Calculated properties

r2SCAN+D3(BJ) gives HfPt2Se4Te2 [#8] (biaxially strained by -1% in the (001) plane) a maximum first-shell Te–neighbour separation r_max of 2.909 angstrom and a strain component in the direction normal to (001) of 1.180 %.

PBEsol gives Ag4TeSe2 [P1] (+2% uniaxial strain along [100]) a maximum first-shell Te–neighbour separation r_max of 2.949 angstrom and a strain averaged over the two transverse directions of -0.884 %.

r2SCAN predicts that TeSeO4 [#46] (biaxially strained by -4.5% in the (100) plane) has a maximum first-shell Te–neighbour separation r_max of 2.225 angstrom and a strain component in the direction normal to (100) of 0.511 %.

HSE06 gives Cs2PbTe2 [Ibam] a maximum first-shell Te–neighbour separation r_max of 3.153 angstrom.

r2SCAN predicts that PtCuPTe2 [#36] has a maximum first-shell Te–neighbour separation r_max of 2.729 angstrom.

r2SCAN+rVV10 gives Mo3VSe4Te4 [Pm] (-3% uniaxial strain along [010]) a maximum first-shell Te–neighbour separation r_max of 2.737 angstrom and a strain averaged over the two transverse directions of 0.759 %.

r2SCAN predicts that Pb4CdS2Te3 [#8] (under 2 GPa pressure) has a maximum first-shell Te–neighbour separation r_max of 3.749 angstrom and a volume strain εV of -4.821 %.

r2SCAN+rVV10 gives Ti4MoWSe2Te10 [Cm] (-1% uniaxial strain along [010]) a maximum first-shell Te–neighbour separation r_max of 2.798 angstrom and a strain averaged over the two transverse directions of 0.303 %.

HSE06 predicts that ordered Mg0.25Hg0.5Zn0.25Te [#25] has a maximum first-shell Te–neighbour separation r_max of 2.840 angstrom.

HSE06+D3 gives Bi2Te3 [C2] a maximum first-shell Te–neighbour separation r_max of 3.266 angstrom.

PBEsol gives Mn3AlTe6 [#6] (under 1.5 GPa pressure) a maximum first-shell Te–neighbour separation r_max of 2.828 angstrom and a volume strain εV of -4.421 %.

r2SCAN+rVV10 gives PtTaNbTe6 [#8] (biaxially strained by +3% in the (001) plane) a maximum first-shell Te–neighbour separation r_max of 2.945 angstrom and a strain component in the direction normal to (001) of -0.884 %.

r2SCAN+D3(BJ) gives Hf3Se4Te2 [#12] (under 2 GPa pressure) a maximum first-shell Te–neighbour separation r_max of 2.859 angstrom and a volume strain εV of -5.859 %.

r2SCAN+D3(BJ) predicts that HfZr2STe5 [#8] (biaxially strained by +1% in the (001) plane) has a maximum first-shell Te–neighbour separation r_max of 2.931 angstrom and a strain component in the direction normal to (001) of -0.723 %.

HSE06+D3 predicts that C6H8B2Te4 [#2] has a maximum first-shell Te–neighbour separation r_max of 1.666 angstrom.

HSE06 gives SbIn3S4Te2 [#8] (-1.6% axial strain in the [001] direction) a maximum first-shell Te–neighbour separation r_max of 3.024 angstrom.